{"formula": "monoclinic hafnium(IV) oxide", "sg": "P2₁/c", "case": "In replacing Hf complexed with Zr replacing Hf", "xc": "hybrid DFT (HSE06)", "remark": "the host may rearrange around In_Hf(+1)", "binding energy of the complex (positive = bound) for Fermi level at the host's own trapped hole's level [eV]": -0.03}